Simulation summary

crystal, space group, theory, shear modulus [GPa], Young's modulus [GPa]
trigonal MgBaO₂, P3₁21, r2SCAN+rVV10, 43, 111